When monoclinic ordered WSe0.25S1.75 [Cm] ((100) in-plane biaxial strain of -1.2%) is calculated with PBE+D3(BJ), the lattice constant a is 25.14 Å, the lattice constant b is 3.130 Å, the lattice constant c is 5.419 Å, the density is 8.283 g/cm³, the mean distance to the nearest neighbour is 2.410 Å and the shortest distance from W to its first shell of neighbours is 2.395 Å.
When rhombohedral YInAlGaO6 [R3] ((0001) in-plane biaxial strain of +1%) is calculated with r2SCAN meta-GGA, the volume is 10.8 Å³ per atom.
We ran DFT (PBE) on trigonal MoSiC2 [P3m1] and found that its lowest optical phonon at the zone centre (negative if imaginary) is 157.2 cm⁻¹.
When Pd2SiGe [P21] (-3% uniaxial strain along [010]) is calculated with DFT (PBE) (remark: doubtful), the longest distance from Pd to its first shell of neighbours is 3.267 Å.
When tetragonal ordered CdTe0.5S0.5 [P-4m2] is calculated with DFT (PBE), the volume is 31.0 Å³ per atom.
We ran LAK on orthorhombic GeSi2O6 [C222] and found that its mean electron effective mass is 0.51 electron masses.
We ran r2SCAN+D4 on Cs2SeBrF6 [Fm-3m] and found that its density of states within about 0.2 eV of the Fermi level is 0.393 states/eV per atom.
When tetragonal AlNbO4 [P-4m2] (external pressure of 2 GPa) is calculated with MACE-MPA-0 (machine-learned potential), the volume is 10.1 Å³ per atom.
We ran PBE+D3(BJ) on monoclinic Sn3PtS6Se2 [Cm] (external pressure of 1 GPa) and found that its mean electron effective mass is 0.51 electron masses.
When cubic TiCo [Pm-3m] ((001)-plane biaxial strain: -4.5%, cell clamped out of plane) is calculated with MEAM (force field) (remark: not the ground state), the lowest optical phonon at the zone centre (negative if imaginary) is 311.9 cm⁻¹.
When trigonal ordered W0.75Mo0.25Fe2 [P3m1] ((10-10) in-plane biaxial strain of +2%) is calculated with SevenNet-0 (machine-learned potential), the volume is 12.4 Å³ per atom.
When In5AlSb6 [P-4m2] (at 6 GPa) is calculated with DFT (PBEsol), the hole mass (harmonic mean over directions) is 0.082 m_e.
We ran DFT-LDA on CrBr2 [C2/m] (at 3 GPa) (remark: not the ground state; doubtful: it relaxed to a cell whose proportions differ from the given one's by over 8%) and found that its largest spin moment on one atom is 3.996 μB.
We ran MACE-MPA-0 (machine-learned potential) on Mg2Cu3Zn [R-3m] and found that its volume is 15.0 Å³ per atom.
When ZrSi4C5 [R3m] is calculated with PET-OMat-S (machine-learned potential), the volume is 11.6 Å³ per atom.
We ran DFT-LDA on orthorhombic ordered Sn0.5Ge0.5N [Ima2] ((001) in-plane biaxial strain of -0.75%) and found that its mean electron effective mass is 0.27 electron masses.
We ran GFN1-xTB (tight binding) on an isolated sheet of ZrSSe (both in-plane lattice constants changed by +1%) and found that its energy relative to the unstrained cell is 1.692 meV/atom and its mean in-plane stress, positive in tension is 0.626 N/m.
We ran DFT (PBEsol) on orthorhombic Ba2SrTi3O9 [Cmmm] ((001)-plane biaxial strain: +2%, cell clamped out of plane) and found that its calculated smallest direct gap is 1.860 eV.
When orthorhombic Co3Ni3Cu2 [Pmm2] is calculated with WC, the density of states within about 0.2 eV of the Fermi level is 1.067 states/eV per atom, the spin polarisation near the Fermi level is -66.99 % and the largest spin moment on one atom is 1.677 μB.
We ran DFT (PBEsol) on orthorhombic IrMoO5 [Amm2] ((001) in-plane biaxial strain of +3.6%) and found that its volume is 13.6 Å³ per atom.
We ran r2SCAN meta-GGA on KSn2Br5 [I4/mcm] (remark: doubtful) and found that its mean electron effective mass is 0.40 electron masses.
We ran DFT (PBEsol) on tetragonal Mg14CuCoO16 [P4/mmm] ((001)-plane biaxial strain: -4.5%, cell clamped out of plane) (remark: doubtful: a reported test of magnetic order or of stability may not show what is said of it) and found that its net magnetic moment is 0.10 μB per atom.
We ran mBJ on tetragonal ordered Sn0.5Ge0.5S2 [I-4] and found that its calculated smallest direct gap is 2.957 eV.
We ran DFT (PBEsol) on orthorhombic ordered LaAl0.5In0.5Ge0.5Si0.5 [Imm2] and found that its longest distance from Al to its first shell of neighbours is 2.440 Å.